First-principles data

Formula  Space group  System  Method  Density of states within about 0.4 eV of the Fermi level [states/eV per atom]
hexagonal MgTiB4  P6/mmm, hexagonal  B-site C, 2.78% C  LDA  0.175